Simulation summary

When IrTaSr [P4/nmm] is calculated with PET-OMAD-S (machine-learned potential) (remark: without LO-TO splitting), the highest-frequency Γ mode without LO–TO splitting is 206 cm-1.